Computed values

[r²SCAN+rVV10] lone Ca atom on a free-standing 1H-MoS2 sheet, one layer thick, with Nb substituting for one Mo, TS for passing through the sheet: shortest Ca-Nb distance = 2.94 Å, E_def(sheet) = 7.40 eV